tetragonal Cu₈Hg (space group I4/mmm) by SevenNet-l3i5 (machine-learned potential) -> formation energy 0.08 eV/atom